First-principles data

We ran DFT-PBEsol on Al$_{3}$Cu in No. 12 and found that its energy of formation is -0.05 eV per atom.

We ran PET-OMat-S (machine-learned potential) on WNi in No. 25 and found that its energy of formation is 0.08 eV per atom.

We ran RPBE on AgPtZr$_{2}$ in No. 123 and found that its energy of formation is -0.47 eV per atom.

We ran rev-vdW-DF2 on HfPb$_{2}$ZnO$_{5}$ in No. 156 and found that its energy of formation is -1.85 eV per atom.

When Ca2ZrTiO6 in Pmm2 is calculated with SevenNet-l3i5 (machine-learned potential) (remark: doubtful: it relaxed to a cell whose proportions differ from the given one's by over 8%), the energy of formation is -3.11 eV per atom.

We ran DFT (LDA) on Ge2ScGaTe5 in P3m1 (remark: doubtful: it includes the strain energy of another functional's geometry) and found that its energy of formation is -0.36 eV per atom.

When SnZrTe$_{4}$ in No. 115 is calculated with PET-OMat-S (machine-learned potential), the energy of formation is -0.36 eV per atom.

We ran DFT-r2SCAN on cubic perovskite CaNbO3 in Pm-3m (remark: doubtful: it includes the strain energy of another functional's geometry) and found that its energy of formation is -2.88 eV per atom.

When Cd$_{4}$Mg$_{3}$O$_{7}$ in No. 160 is calculated with DFT-PBE, the energy of formation is -1.65 eV per atom.

When Hf4MoN5 in R-3m is calculated with MACE-MPA-0 (machine-learned potential), the energy of formation is -1.50 eV per atom.

We ran vdW-DF on RuPtO4 in Cmmm and found that its energy of formation is -0.93 eV per atom.

We ran SevenNet-0 (machine-learned potential) on AlInO3 in R-3 and found that its energy of formation is -2.27 eV per atom.

When HfWC in P3m1 is calculated with vdW-DF2, the energy of formation is -0.43 eV per atom.

We ran DFT-PBE on rocksalt ScN and found that its energy of formation is -1.93 eV per atom. As measured, ScN (Fm-3m) has a formation enthalpy of -75 kcal/mol (298 K).

We ran PBE+D3(BJ) on Cd₆SeSTe₄ in C222, orthorhombic and found that its energy of formation is -0.38 eV per atom.

When niccolite (NiAs) is calculated with DFT-r2SCAN (remark: doubtful: it includes the strain energy of another functional's geometry), the energy of formation is -0.29 eV per atom. Experiment gives it a formation enthalpy of -72 kJ/mol (hexagonal, 298 K).